[DFT-HSE06] KBeP in P-6m2: lowest optical phonon at the zone centre (negative if imaginary) = 128.0 cm⁻¹
[BEEF-vdW] SnCdCu₂Se₃Te in Cm, -0.5% (010) biaxial strain: energy relative to the unstrained cell = 0.375 meV/atom, mean in-plane stress, positive in tension = -0.404 GPa
[DFT-PBEsol] pyrite-type GeN₂ in Pa3̄, pressure: 15 GPa: static dielectric constant = 14
[DFT-PBEsol] ZnCaO₂ in I4₁/amd: lowest optical phonon at the zone centre (negative if imaginary) = -124.8 cm⁻¹